DFT results

Q: What does AM05 give for Ru₃IrCo₃ intermetallic (space group P3m1, no. 156)?
A: The mean density of states in a window of roughly ±0.4 eV centred on EF is 1.124 states/eV per atom, the near-EF spin polarization is -11.53 % and the maximum spin magnetic moment on a single atom is 1.683 μ_B.

Q: What does r2SCAN+SOC give for Rh₃Ga₅ intermetallic (space group P1̄, no. 2)?
A: The mean density of states in a window of roughly ±0.4 eV centred on EF is 0.265 states/eV per atom.

Task: estimate the DFT-r2SCAN result for a neutral Nb vacancy in Nb2IrCo3 (space group P63/mmc) (36-atom cell) (remark: doubtful: the cells may be in different spin or electronic states, so their differences needn't come from the stated change).
Answer: mean density of states in a window of roughly ±0.4 eV centred on EF 1.111 states/eV per atom and total magnetization of the cell 27.89 μ_B

Task: estimate the DFT-HSE06 result for neutral Mo on the Ta site (Mo_Ta) (next to 1 Mo, 3 Ta and 4 W) in Ta₃W₄Mo₂ intermetallic (space group P3̄m1, no. 164) (cell size N_atoms = 36).
Answer: mean density of states in a window of roughly ±0.4 eV centred on EF 0.378 states/eV per atom

Q: What does r2SCAN+SOC give for TaNbRu₆ intermetallic (space group I4/mmm, no. 139)?
A: The mean density of states in a window of roughly ±0.4 eV centred on EF is 1.071 states/eV per atom.

Q: What does DFT-HSE06 give for the vanadium rhodium silicide V₆RhSi (space group Pm3̄, no. 200)?
A: The mean density of states in a window of roughly ±0.4 eV centred on EF is 0.743 states/eV per atom.

Task: estimate the DFT-r2SCAN result for Y substituting for Ba in BaTeSe2 (space group P4mm) (1 in 8) (remark: doubtful: the average over energy may be far from the value at the Fermi level itself, and can even change the other way).
Answer: mean density of states in a window of roughly ±0.4 eV centred on EF 0.216 states/eV per atom

Q: What does DFT-HSE06 give for Cr3Si-type PtNb₃?
A: The mean density of states in a window of roughly ±0.4 eV centred on EF is 0.883 states/eV per atom.

Task: estimate the r2SCAN+rVV10 result for a Ni-on-Pd substitution (Ni_Pd) (site 2 of 2) in yttrium palladium phosphide YPd₄P₂ (space group C2/m, no. 12) (sublattice concentration 1/16).
Answer: mean density of states in a window of roughly ±0.4 eV centred on EF 0.378 states/eV per atom

Task: estimate the MS-PBEl result for KV2Br3Cl3 (space group Cm).
Answer: mean density of states in a window of roughly ±0.4 eV centred on EF 0.340 states/eV per atom, near-EF spin polarization 100 % and maximum spin magnetic moment on a single atom 2.324 μ_B

Q: What does HSE03 give for a neutral Mo vacancy (V_Mo) (site 1 of 3) in Mo₇Cr intermetallic (space group R3̄m, no. 166) (cell size N_atoms = 32)?
A: The mean density of states in a window of roughly ±0.4 eV centred on EF is 0.520 states/eV per atom.

Q: What does r2SCAN+SOC give for a N-on-C substitution (N_C) (next to 3 Mo and 1 W) in MoW₂SiC₄ (space group P3m1, no. 156) (sublattice concentration 1/16)?
A: The mean density of states in a window of roughly ±0.4 eV centred on EF is 0.446 states/eV per atom.

Task: estimate the DFT-HSE06 result for the rhodium molybdenum oxide Rh₂MoO₆ (space group P4₂/mnm, no. 136).
Answer: mean density of states in a window of roughly ±0.4 eV centred on EF 0.046 states/eV per atom

Q: What does LAK give for the hafnium tantalum niobium oxide Hf₉TaNb₂O₃ (space group P3̄m1, no. 164)?
A: The mean density of states in a window of roughly ±0.4 eV centred on EF is 0.490 states/eV per atom.

Task: estimate the DFT-HSE06 result for a Re-on-Si substitution (Re_Si) in L12 Ni₃Si (with 12.5% rhenium).
Answer: mean density of states in a window of roughly ±0.4 eV centred on EF 0.334 states/eV per atom

Task: estimate the HSE12 result for TiHfSe₃Te (space group P3m1, no. 156) (remark: doubtful).
Answer: mean density of states in a window of roughly ±0.4 eV centred on EF 0.194 states/eV per atom